Within a mean-field microkinetic model on optB88-vdW//rev-vdW-DF2 (worse than guessing on published processes), thermal ALD of ScSi on Sc/Si-terminated ScSi(010) (axes c < a < b) from Sc(MeCp)3, then SiH3Cl (doses: 10 Pa for 2 s then 100 Pa for 10 s, with 5 s purges) (remark: this model missed its lab check; the model has no silicide that is richer in Si; growth from the precursor alone may be false; the precursor already loosens a ligand as it lands; the model has no sink for the precursor's carbon, so any that stays limits growth; no growth of ScSi, with solid SiC favoured; that may be false, as this functional puts deposition too far uphill) is found to have a net Sc gain per ALD cycle at a substrate temperature of 200 °C of 0.00 atoms/nm², a net Sc gain per ALD cycle at a substrate temperature of 300 °C of 0.00 atoms/nm² and a net Sc gain per ALD cycle at a substrate temperature of 400 °C of 0.00 atoms/nm².
The band of the bend of OH bonded to Si (mixed with the Si-O stretch of OH bonded to Si; one mode per cell) at the reacting site before the step O-Hf(C5H5)(NMe2)(OH)* + H2O → O-Hf(C5H5)(OH)2* + HNMe2 (earlier: HfCp(NMe2)3 binds at O-H and loses NMe2 as HNMe2, then H2O replaces the grafted group's NMe2 with OH, releasing HNMe2) on hydroxylated α-cristobalite SiO₂(101) (single silanols, 4.9 OH/nm²) (computational cell 1.6 nm² in area) was studied in rev-vdW-DF2 (remark: not checked against measurements), where its infrared intensity I⊥ (per cell, field perpendicular to the surface plane) equals 76 km/mol.
Within PBEsol + Boltzmann transport with a constant mean free path, CaCuSn (Imm2) (r2SCAN structure, axes a < c < b) (remark: the same calculation in r2SCAN missed its lab check; so anisotropic that a polycrystal's value can lie far from the mean) is found to have an apparent carrier density 1/(e·abs(⟨RH⟩)) at 295 K of 1.35 ×10²² cm⁻³ and a 295 K Hall mobility per nm of MFP of 1.73 cm2/V·s.
The (Al_Hf + Va_O) complex in monoclinic HfO₂ (No. 14) (on O bonded to 3 Hf at 2.08 Å on average, magnetization 0 μB per cell at charge +1 and 1 μB per cell at charge 0) was studied in r2SCAN (remark: such values missed their lab check), where its structural relaxation energy of the q = +1 state from the atomic positions of the q = 0 state equals 1.13 eV, its Huang-Rhys parameter for charge state +1, from the relaxed geometry of charge state 0 equals 37, its effective phonon energy ħΩ in charge state +1, along the +1/0 configuration coordinate equals 25 meV, its structural relaxation energy of the q = 0 state from the atomic positions of the q = +1 state equals 1.07 eV, its Huang-Rhys parameter for charge state 0, from the relaxed geometry of charge state +1 equals 35 and its effective phonon energy ħΩ in charge state 0, along the +1/0 configuration coordinate equals 25 meV.
Within PBE0-D3(BJ)/SMD//B3LYP-D4, the aqueous cleavage of the Si-Si bond of SiH(OSiH3)2-SiH3 (a cluster model of silicon's native oxide) by acid hydrolysis with H3O⁺ (3 more waters included explicitly, 1 mol dm⁻³ etchant, proceeds directly with no adduct) (remark: this method missed its lab check; the change with temperature is unreliable; probably too high, as the hydronium must stay beside the bond) is found to have a common logarithm of the transition-state theory (TST) rate per bond per second in 1 molar etchant at 80 °C of -12.3 and a common logarithm of the transition-state theory (TST) rate per bond per second in 1 molar etchant at 160 °C of -9.6.
Within rev-vdW-DF2, NiCp2 adsorbed on bare RuAl(110) (non-dissociative adsorption, θ = 1.00 nm⁻²) (remark: partly dissociated, with a bond stretched by over 18%) is found to have a shortest bond from adsorbate Ni to surface Al of 2.33 Å.
Within rev-vdW-DF2, O₂* on CO-precovered Ru(0001), 5.9 CO nm⁻² (slab area 1.02 × 10⁻¹⁴ cm² per cell) (remark: this method missed its lab check on clean surfaces; an adsorbed state may be short-lived) is found to have an adsorption energy, with more negative values meaning stronger binding of -2.25 eV.
The (C_O + Ga_Al) complex in α-Al₂O₃ (No. 167) (charge 0, spin 1, about C1 symmetry, nucleus: Al with 5 O at 1.83 to 2.06 Å and 1 C at 2.08 Å, 2.08 Å from the atom with the most spin) was studied in HSE06 (remark: the isotropic part lacks core polarization), where its a_iso(²⁷Al) equals 33.1 MHz and its ²⁷Al anisotropic hyperfine constant b (A∥ = a + 2b) equals 6.01 MHz.
Within HSE06, the (Cl_O + Ta_Zr) complex in monoclinic O₂Zr (No. 14) (charge +1, spin 1/2, on the O site with 3 Zr at a mean 2.09 Å, about C1 symmetry, nucleus: O with 1 Ta at 2.03 Å and 3 Zr at 2.17 to 2.30 Å, 2.03 Å from the atom with the most spin) is found to have a ¹⁷O principal hyperfine coupling constant (smallest in magnitude) of 6.62 MHz, a ¹⁷O A-tensor eigenvalue of intermediate magnitude of 8.60 MHz, an oxygen-17 hyperfine interaction tensor eigenvalue farthest from zero of -18.2 MHz and a core spin-polarisation contribution to A_iso(¹⁷O) of 4.84 MHz.
Within r²SCAN with HSE06 band edges, Mo_Ti in rhombohedral BaO₃Ti (remark: a charge may not be stable; such peaks were too low in GaN) is found to have an Eem (radiative h⁺ capture, initial charge +1) of 1.81 eV.
The ligand transfer O* + PCl3 → O-PCl2* + Cl*, which hands Cl to a top Ti atom (originally bonded to 5 O) on bare rutile TiO2(110) (1.15 nm² cell) was studied in r²SCAN+rVV10 (remark: its electronic state is in doubt; other bonds change too; sensitive to the slab's thickness), where its zero-point vibrational energy correction to the reaction energy, separated reactants to product equals 0.12 eV.
Within HSE06 (partly with r²SCAN force constants) + T-matrix and Boltzmann transport, La_Be in wurtzite BeO (No. 186) (direction-averaged, defect charge +1, carrier-phonon scattering not included) (remark: the same calculation in r2SCAN missed its lab check on dopants that give free carriers; the defect's scattering is probably a little low) is found to have a number density of defects degrading the 300 K lattice thermal conductivity by 10% of 2.7e+18 cm^-3 and a number density of defects degrading the 300 K lattice thermal conductivity by 50% of 4e+19 cm^-3.
Within PBEsol, a rutile-based superlattice of TiO₂ and ZrO₂ layered parallel to the (101) plane (alternating 3 and 1 cation planes, relaxed to zero stress, space group P21/c, ideal rutile axes, single-domain response at constant strain and 0 K) (remark: the same calculation in r2SCAN+rVV10 missed its lab check; the rutile cell can't hold a distortion that may lower it; a very soft mode makes the permittivity uncertain normal to the layers; undoped rutile TiO2 comes out much too soft) is found to have an average static dielectric constant of 710, a static k value (out of plane) of 252, a static dielectric constant along a of 670, a static permittivity εb of 570 and a total (ionic + electronic) dielectric constant in the c direction of 900.
Y on Mg's site in MgAl2O4 spinel (Fd-3m) (in the growth that favours it most, with chemical potentials relative to the elements of -1.83 eV for Y and -0.74 eV for Mg) was studied in r²SCAN with HSE06 band edges (remark: not checked against measurements), where its formation energy in the +1 charge state with the Fermi level at the valence band maximum equals -3.02 eV, its formation energy in the -1 charge state with the Fermi level at the valence band maximum equals 11.72 eV and its E_form (EF at midgap) equals 0.57 eV.
Si–Si bond scission by NH₂O⁻ in water for the silicon model cluster SiH(SiH₃)(OH)–SiH₃ (explicit solvation by 3 further H2O, 1 mol dm⁻³ etchant, by an associative mechanism) was studied in ωB97M-V/SMD//B3LYP-D4 (remark: this method missed its lab check), where its largest free energy barrier at 25 °C measured from the reactants or any preceding minimum equals 28.0 kJ mol⁻¹ and its common logarithm of the transition-state theory (TST) rate per bond per second in 1 molar etchant at 25 °C equals 7.9.
thermal ALD of Ti5Si3 on Si/Ti-terminated Ti5Si3(0001) from Ti(CH3)2Cp2, then Si3H8 (doses: 10 Pa for 2 s then 100 Pa for 10 s, with 5 s purges) was studied in a mean-field microkinetic model on r²SCAN+rVV10//rev-vdW-DF2 (worse than guessing on published processes) (remark: this model missed its lab check; the model has no sink for the precursor's carbon, so any that stays limits growth; no growth of Ti5Si3, with solid SiC favoured; that may be false, as this functional puts deposition too far uphill), where its net Si gain per ALD cycle at a substrate temperature of 200 °C equals 0.00 atoms/nm², its net Ti gain per ALD cycle at a substrate temperature of 200 °C equals 0.00 atoms/nm², its net Si gain per ALD cycle at a substrate temperature of 300 °C equals 0.00 atoms/nm², its net Ti gain per ALD cycle at a substrate temperature of 300 °C equals 0.00 atoms/nm², its net Si gain per ALD cycle at a substrate temperature of 400 °C equals 0.00 atoms/nm² and its net Ti gain per ALD cycle at a substrate temperature of 400 °C equals 0.00 atoms/nm².